Computed values

[HSE06 ΔSCF on r2SCAN geometries] a-InZnO (In:Zn = 1:5), O atom (of those within 4 Å) whose 1s level changes most at an O vacancy holding one H (charge -1; with two electrons trapped on metals) (remark: not checked against measurements; a learned potential made the glass; most sites may ionize in a larger cell; some sites include a lasting rearrangement of the glass; most sites are probably less stable than at charge +1): 1σ of the O 1s CLS (N = 19 sites) = 0.31 eV
[HSE06 ΔSCF on r2SCAN geometries] a-In–Ga–Zn–O with cation ratio In:Ga:Zn = 3:2:1, O atom (of those within 4 Å) whose 1s level changes most at an O vacancy (charge +2) (remark: not checked against measurements; a learned potential made the glass; some sites aren't minima in HSE06; some sites include a lasting rearrangement of the glass): 1σ of the O 1s CLS (N = 36 sites) = 0.54 eV